Computed values

SnBiSb2 (R3m) (start: r²SCAN) was studied in G0W0@r²SCAN, where its lifetime of electrons at 2 eV by G0W0 equals 13.4 fs, its inelastic mean free path of electrons at 2 eV by G0W0 equals 13.9 nm, its lifetime of holes at 2 eV by G0W0 equals 5.4 fs, its inelastic mean free path of holes at 2 eV by G0W0 equals 4.7 nm and its inelastic mean free path of electrons at 5 eV by G0W0 equals 2.2 nm.
zirconium tritelluride (ZrTe3) (P21/m) (start: r²SCAN) was studied in G0W0@r²SCAN, where its lifetime of electrons at 2 eV by G0W0 equals 16.2 fs, its inelastic mean free path of electrons at 2 eV by G0W0 equals 4.4 nm, its lifetime of holes at 2 eV by G0W0 equals 8.1 fs, its inelastic mean free path of holes at 2 eV by G0W0 equals 2.7 nm and its inelastic mean free path of electrons at 5 eV by G0W0 equals 1.3 nm.